Calculated properties

Q: What does r²SCAN+D3(BJ)-ATM give for Ga5Ru2Ca (space group C2/m, monoclinic)?
A: The density of states N(E) averaged over approximately E_F ± 0.4 eV is 0.427 states/eV per atom.

Q: What does r²SCAN+D3(BJ)+SOC give for Al3PtY3Ge2 (space group P-62m, hexagonal)?
A: The cell volume per atom is 19.4 A^3/atom.

Q: What does DFT-r2SCAN give for Ru2Y3Ge4 (space group C2/m, monoclinic)?
A: The cell volume per atom is 19.8 A^3/atom.

Task: estimate the DFT-r2SCAN result for Ni5Pt2Fe2(001) surface (space group C2/m, monoclinic) (18.7 Å thin film).
Answer: WF 5.06 eV

Q: What does MACE-MPA-0 (machine-learned potential) give for the neutral O vacancy (V_{O}) (site 6 of 8) in ZrHfGe2O8 (space group Pm, monoclinic) (relative to the pure elements, supercell of 24 atoms)?
A: The defect formation enthalpy ΔH_f is 3.98 eV.

Q: What does DFT-r2SCAN give for V substituting for Mo (site 3 of 3) in a sheet of W2Mo3S2Se8 (1 in 6) (remark: doubtful)?
A: The WF is 5.56 eV.

Q: What does DFT-HSE06 give for AlCaSi(100) surface (space group I41md, tetragonal) (12.6 Å thin film)?
A: The calculated electronic band gap is 0.00 eV.
In experiments on bulk AlCaSi (phase not stated), the band gap is 0 eV (a metal, no gap).

Task: estimate the MS-B86bl result for the neutral Si vacancy (V_{Si}) (site 4 of 5) in ordered RuGe0.125Si0.875 (space group P4/mmm, tetragonal) (32 atoms/cell).
Answer: density of states N(E) averaged over approximately E_F ± 0.4 eV 0.272 states/eV per atom

Task: estimate the HSEsol result for substitutional Al on the Si site (Al_{Si}) in V3C2Si (space group P63/mmc, hexagonal) (1 out of 8).
Answer: density of states N(E) averaged over approximately E_F ± 0.4 eV 0.466 states/eV per atom

Q: What does DFT-HSE06 give for Ag4SrGe2(100) surface (space group Cmmm, orthorhombic) (6.6 Å thin film) (remark: doubtful: it includes the strain energy of another functional's geometry)?
A: The E_surf is 0.92 J/m².

Q: What does OFR2 give for substitutional In on the Si site (In_{Si}) in ditantalum silicide (Ta2Si) (space group I4/mcm, tetragonal) (In doping level: 25%)?
A: The density of states N(E) averaged over approximately E_F ± 0.4 eV is 0.579 states/eV per atom.

Q: What does DFT-PBEsol give for Ca2AlNbO6 (space group P21/c)?
A: The electron band mass is 1.41 m₀.

Task: estimate the DFT-r2SCAN result for InAsS3 (space group Immm).
Answer: directionally averaged hole effective mass (harmonic mean) 0.785 m₀

Task: estimate the DFT-r2SCAN result for the (11-20) surface of Ag2CuAl2 (space group R3m) (4.3 Å film).
Answer: E_surf 1.17 J/m²

Task: estimate the OFR2 result for substitutional Hf on the Zr site (Hf_{Zr}) (site 3 of 3) in Ru4Zr5Sc (space group P4/mmm, tetragonal) (1 out of 20).
Answer: density of states N(E) averaged over approximately E_F ± 0.4 eV 0.765 states/eV per atom

Q: What does DFT-r2SCAN give for FeNb4P (space group P4/mcc, tetragonal)?
A: The unit cell dimension a is 6.081 Å and the cell length c is 5.102 Å.

Q: What does HISS give for RuSc2GeSi(010) surface (space group C2/m, monoclinic) (6.1 Å thin film) (remark: doubtful: it includes the strain energy of another functional's geometry)?
A: The E_surf is 2.22 J/m².

Q: What does DFT-r2SCAN give for the neutral Cu vacancy (V_{Cu}) in Zn3Cu2AuHf3 (space group P31m, trigonal) (27 atoms/cell)?
A: The average outward breathing displacement of the defect's nearest neighbours is -0.042 Å and the maximum atomic displacement in the host lattice is 0.078 Å.

Q: What does DFT-HSE06 give for CaBaSi (space group Pnma, orthorhombic)?
A: The calculated electronic band gap is 0.70 eV.

Q: What does PET-OMAD-S (machine-learned potential) give for Sc5SeS5 (space group C2/m, monoclinic) (remark: without LO-TO splitting)?
A: The highest-frequency Γ mode without LO–TO splitting is 331 cm-1.

Task: estimate the WC result for substitutional Zn on the Al site (Zn_{Al}) (site 1 of 2) in Al2Ga4N3P3 (space group P2, monoclinic) (1 out of 8).
Answer: calculated energy separation between the highest filled and lowest empty states 0.000 eV

Task: estimate the HISS result for Al2AuZr(100) surface (space group Cmcm, orthorhombic) (10.2 Å thin film).
Answer: calculated electronic band gap 0.00 eV

Q: What does r²SCAN+SOC give for PdHf2H2 (space group I4/mmm, tetragonal) (remark: doubtful: it includes the strain energy of another functional's geometry)?
A: The ΔH_f is -0.56 eV per atom.

Task: estimate the DFT-HSE06 result for substitutional Pt on the Rh site (Pt_{Rh}) in In9Rh2 (space group P21/c, monoclinic) (1 out of 8).
Answer: density of states N(E) averaged over approximately E_F ± 0.4 eV 0.275 states/eV per atom